Ir migration by the vacancy mechanism in NiSi2 (space group Fm-3m) (starting from Ir on Si's site and a vacancy of Si, whose lowest pair has Ir moved to Ni's site) was studied in r2SCAN (remark: not checked against measurements; an upper bound; activation energies built on it missed their lab check), where its Em (3D) equals 1.55 eV and its highest transition-state energy among the impurity hops, referenced to the ground-state impurity–vacancy complex equals 1.07 eV.